Computed values

Within DFT-r2SCAN, Sc2Ru5B4 (Pbam) is found to have a reflectivity at 450 nm of 51 %, a reflectivity at 550 nm of 51 %, a reflectivity at 633 nm of 49 % and a reflectivity at 650 nm of 49 %.
orthorhombic Am3Si4 (Immm, No. 71) was studied in DFT-r2SCAN, where its reflectivity at 450 nm equals 42 %, its reflectivity at 550 nm equals 44 %, its reflectivity at 633 nm equals 45 % and its reflectivity at 650 nm equals 46 %.
Within DFT-r2SCAN, Ba3Ir2Zn7 (I4/mmm) is found to have a reflectivity at 450 nm of 31 %, a reflectivity at 550 nm of 32 %, a reflectivity at 633 nm of 31 % and a reflectivity at 650 nm of 31 %.
Within DFT-r2SCAN, Mg4Rh3Pd (I4/mmm) is found to have a reflectivity at 450 nm of 53 %, a reflectivity at 550 nm of 59 %, a reflectivity at 633 nm of 61 % and a reflectivity at 650 nm of 61 %.
Within DFT-r2SCAN, MgCo4In (F-43m) is found to have a reflectivity at 450 nm of 55 %, a reflectivity at 550 nm of 63 %, a reflectivity at 633 nm of 70 % and a reflectivity at 650 nm of 71 %.
Within DFT-r2SCAN, monoclinic Hf4AlSi4 (C2/m, No. 12) is found to have a reflectivity at 450 nm of 47 %, a reflectivity at 550 nm of 49 %, a reflectivity at 633 nm of 52 % and a reflectivity at 650 nm of 53 %.
tetragonal CrBe12 (I4/mmm, No. 139) was studied in DFT-r2SCAN, where its reflectivity at 450 nm equals 49 %, its reflectivity at 550 nm equals 46 %, its reflectivity at 633 nm equals 49 % and its reflectivity at 650 nm equals 50 %.
Within DFT-r2SCAN, Ni3Zn2Ga (P4/mmm) is found to have a reflectivity at 450 nm of 37 %, a reflectivity at 550 nm of 53 %, a reflectivity at 633 nm of 61 % and a reflectivity at 650 nm of 62 %.